Computed values

compound	symmetry	case	method	remark	surface energy [J/m²]
B1 ThSe (100)	-	-	r2SCAN meta-GGA	-	0.75
BeCd3S4 (230)	#31	-	r2SCAN+rVV10	-	0.57
chalcopyrite SnMgSb2 (100)	-	-	r2SCAN+rVV10	-	0.61
Pd5Rh4 (100)	#139	-	r2SCAN meta-GGA	-	2.06
CsCl-type AlGd (221)	#221	-	r2SCAN meta-GGA	-	1.25
Zr3ON (10-14)	#148	-	r2SCAN meta-GGA	-	1.97
Au3CsTe3 (211)	#223	-	r2SCAN+rVV10	-	0.29
MgKAs (001)	#129	-	r2SCAN+rVV10	-	0.25
K3SbO4 (010)	#13	-	r2SCAN meta-GGA	-	0.36
BaSe3	P-421m	(100) surface	r2SCAN+rVV10	-	0.53
Ag2GeS3	P21/c	(10-1) surface	r2SCAN meta-GGA	-	0.28
ScFeLi2Si4O12 (110)	#5	-	r2SCAN+U	-	0.89
Hf3SiO8 (001)	#121	-	r2SCAN meta-GGA	-	1.43
MgLu2S4 (310)	#227	-	r2SCAN meta-GGA	-	0.84
MgCu2SiSeS3 (11-2)	#8	-	r2SCAN+rVV10	-	0.73
aphthitalite (K3NaS2O8)	-	(0001)-oriented surface	r2SCAN+rVV10	-	0.49
ZnNi4Zr (111)	#216	non-spin-polarized	r2SCAN meta-GGA	-	2.14
PtNa2S2 (001)	#36	-	r2SCAN+rVV10	-	0.39
RbScTe2	R-3m	(10-14) surface	r2SCAN meta-GGA	-	0.24
ZrY3O6 (21-31)	#148	-	r2SCAN+rVV10	may be polar	1.29
Rh4Tm5Ge10 (310)	#127	-	r2SCAN meta-GGA	-	1.39
C14 Zn2Ti (10-11)	#194	-	r2SCAN meta-GGA	-	1.82
Ga2SiTe (102)	#122	-	r2SCAN+rVV10	-	0.85
BaLiSb (10-12)	#194	-	r2SCAN+rVV10	-	0.68
ordered GeSe0.5S0.5 (102)	#11	-	r2SCAN+rVV10	-	0.33
Hg2CuTe3 (141)	#44	-	r2SCAN+rVV10	-	0.38
Ag6CaGe2 (10-12)	#164	-	r2SCAN+rVV10	-	1.11
W2N (10-10)	#194	-	r2SCAN meta-GGA	-	3.04
AuPd4B (110)	#12	-	r2SCAN meta-GGA	-	1.53
SnAsN3	P21	(10-2) surface	r2SCAN meta-GGA	may be polar	0.69
C6O3N6 (001)	#4	-	r2SCAN+rVV10	-	0.14
NbNiO4 (310)	#109	-	r2SCAN meta-GGA	may be polar	1.18